Computed values

[r2SCAN meta-GGA] tetragonal intermetallic ScVPt6 in P4/mmm, no. 123: mean Sc Bader volume = 9.1 Å3, mean V Bader volume = 9.2 Å3, mean Pt Bader volume = 17.3 Å3
[HSE06 hybrid DFT] cubic radium indium zirconium oxide Ra2InZrO6 in Fm-3m, no. 225: largest sphere-integrated O moment magnitude = 0.18 Bohr magnetons